Simulation summary

Crystal, Space group, Method, Lowest optical phonon frequency at Γ (imaginary shown as negative) [cm-1]
HgSb₂Se₂Cl₂, C2/m, optB88-vdW, 28.37